DFT-r2SCAN gives Na3Sb(BO3)(PO4) (P21/m) a mean Bader charge (Na) of 0.90 e, a mean Bader charge (Sb) of 2.01 e, a mean Bader charge (B) of 2.39 e, a mean Bader charge (P) of 3.86 e and a mean Bader charge (O) of -1.56 e.
r2SCAN+rVV10 predicts that La5GeTe4 (I4/m) has a mean Bader charge (La) of 1.52 e, a mean Bader charge (Ge) of -1.96 e and a mean Bader charge (Te) of -1.42 e.
DFT-r2SCAN gives ordered Zr0.1875Ti0.8125 (Amm2) a mean Bader charge (Zr) of -0.23 e and a mean Bader charge (Ti) of 0.05 e.
DFT-r2SCAN predicts that FeNiIr2 (I4/mmm) has a mean Bader charge (Fe) of 0.81 e, a mean Bader charge (Ni) of 0.27 e and a mean Bader charge (Ir) of -0.54 e.
DFT-r2SCAN gives NiGa3 (Pnma) a mean Bader charge (Ni) of -0.57 e and a mean Bader charge (Ga) of 0.19 e.
DFT-r2SCAN predicts that Mg2Ag3Ga4 (C2/m) has a mean Bader charge (Mg) of 1.58 e, a mean Bader charge (Ag) of -0.55 e and a mean Bader charge (Ga) of -0.37 e.
DFT-r2SCAN predicts that TaMo3 (P4/nmm) has a mean Bader charge (Ta) of 0.59 e and a mean Bader charge (Mo) of -0.20 e.
r2SCAN+U+rVV10 gives CsMnCl3 (Pm-3m) a mean Bader charge (Cs) of 0.87 e, a mean Bader charge (Mn) of 1.47 e and a mean Bader charge (Cl) of -0.78 e.
DFT-r2SCAN predicts that TiVGaN (P-3m1) has a mean Bader charge (Ti) of 1.44 e, a mean Bader charge (V) of 1.20 e, a mean Bader charge (Ga) of -0.82 e and a mean Bader charge (N) of -1.82 e.
DFT-r2SCAN predicts that Hf3VRh2 (P4/mmm) has a mean Bader charge (Hf) of 1.25 e, a mean Bader charge (V) of -0.38 e and a mean Bader charge (Rh) of -1.69 e.
DFT-r2SCAN gives La5B2N6 (C2/m) a mean Bader charge (La) of 1.82 e, a mean Bader charge (B) of 1.26 e and a mean Bader charge (N) of -1.94 e.
r2SCAN+rVV10 predicts that K2Np2PuSe6 (C2/m) has a mean Bader charge (K) of 0.81 e, a mean Bader charge (Np) of 1.84 e, a mean Bader charge (Pu) of 1.77 e and a mean Bader charge (Se) of -1.18 e.
DFT-r2SCAN gives Co3Al4 (R-3m) a mean Bader charge (Co) of -2.44 e and a mean Bader charge (Al) of 1.83 e.
DFT-r2SCAN predicts that Hf3Cu2Zn3 (P-62m) has a mean Bader charge (Hf) of 1.50 e, a mean Bader charge (Cu) of -1.27 e and a mean Bader charge (Zn) of -0.65 e.
r2SCAN+rVV10 predicts that Sr3GeCl2 (Immm) has a mean Bader charge (Sr) of 1.42 e, a mean Bader charge (Ge) of -2.39 e and a mean Bader charge (Cl) of -0.94 e.
r2SCAN+rVV10 predicts that C13H11ClCuN3 (Cmc21) has a mean Bader charge (Cu) of 0.60 e, a mean Bader charge (C) of 0.12 e, a mean Bader charge (N) of -1.27 e, a mean Bader charge (H) of 0.20 e and a mean Bader charge (Cl) of -0.66 e.
DFT-r2SCAN gives Ti5NbC3 (C2/m) a mean Bader charge (Ti) of 1.29 e, a mean Bader charge (Nb) of 0.55 e and a mean Bader charge (C) of -2.33 e.
DFT-r2SCAN gives Ba2RhPd3As4 (P-4m2) a mean Bader charge (Ba) of 1.30 e, a mean Bader charge (Rh) of -0.29 e, a mean Bader charge (Pd) of -0.34 e and a mean Bader charge (As) of -0.32 e.
DFT-r2SCAN gives SrMg3Al2 (C2/m) a mean Bader charge (Sr) of 1.35 e, a mean Bader charge (Mg) of 1.26 e and a mean Bader charge (Al) of -2.57 e.
DFT-r2SCAN gives Re6IrPd (P-6m2) a mean Bader charge (Re) of 0.24 e, a mean Bader charge (Ir) of -0.88 e and a mean Bader charge (Pd) of -0.56 e.
DFT-r2SCAN gives Rb3Tl3PtO8 (R-3m) a mean Bader charge (Rb) of 0.85 e, a mean Bader charge (Tl) of 1.48 e, a mean Bader charge (Pt) of 1.60 e and a mean Bader charge (O) of -1.07 e.
DFT-r2SCAN predicts that Al2(Se2O5)(SeO3)2 (Pc) has a mean Bader charge (Al) of 2.60 e, a mean Bader charge (Se) of 2.16 e and a mean Bader charge (O) of -1.26 e.
r2SCAN+U predicts that YMo16O44 (P1) has a mean Bader charge (Y) of 2.39 e, a mean Bader charge (Mo) of 2.71 e and a mean Bader charge (O) of -1.04 e.
DFT-r2SCAN predicts that BaC8 (P6/mmm) has a mean Bader charge (Ba) of 1.22 e and a mean Bader charge (C) of -0.15 e.
DFT-r2SCAN gives TiV2Sb (Ama2) a mean Bader charge (Ti) of 0.95 e, a mean Bader charge (V) of 0.29 e and a mean Bader charge (Sb) of -1.53 e.
DFT-r2SCAN predicts that Ta2Pt9Ag (P4/mmm) has a mean Bader charge (Ta) of 1.87 e, a mean Bader charge (Pt) of -0.45 e and a mean Bader charge (Ag) of 0.26 e.
DFT-r2SCAN predicts that Zn3V2O8 (C2/c) has a mean Bader charge (Zn) of 1.41 e, a mean Bader charge (V) of 2.28 e and a mean Bader charge (O) of -1.10 e.
r2SCAN+rVV10 predicts that C16H14ClNO (P21) has a mean Bader charge (C) of 0.05 e, a mean Bader charge (H) of 0.06 e, a mean Bader charge (O) of -0.74 e, a mean Bader charge (N) of -0.58 e and a mean Bader charge (Cl) of -0.27 e.
r2SCAN+rVV10 gives Rb2TaSeCl5 (I4mm) a mean Bader charge (Rb) of 0.87 e, a mean Bader charge (Ta) of 2.37 e, a mean Bader charge (Se) of -0.77 e and a mean Bader charge (Cl) of -0.67 e.
DFT-r2SCAN gives BaIn6 (P4/nbm) a mean Bader charge (Ba) of 1.21 e and a mean Bader charge (In) of -0.20 e.
r2SCAN+U+rVV10 gives W4PCl11 (P1) a mean Bader charge (W) of 1.66 e, a mean Bader charge (P) of -0.20 e and a mean Bader charge (Cl) of -0.59 e.
r2SCAN+rVV10 gives CaVSb3 (Pbcm) a mean Bader charge (Ca) of 1.40 e, a mean Bader charge (V) of 0.89 e and a mean Bader charge (Sb) of -0.76 e.